{"formula": "initially clean Mo(110) surface with F at a coverage of 3.6 × 10¹⁴ cm⁻²", "case": "recoil ejection of Mo from the surface, kick along the outward normal to the Mo atom, which has 10 Mo-Mo and 1 Mo-F bonds to the surface and lies 1.43 Å below the highest atom, 0.84 nm² cell at 0 K, one trajectory after a recoil of 8.331 eV", "xc": "r²SCAN molecular dynamics", "restoring force F acting on the recoiling Mo atom at 137.81 fs [eV/Å]": 0.99, "restoring force F acting on the recoiling Mo atom at 177.04 fs [eV/Å]": 0.56, "restoring force F acting on the recoiling Mo atom at 229.35 fs [eV/Å]": 0.28}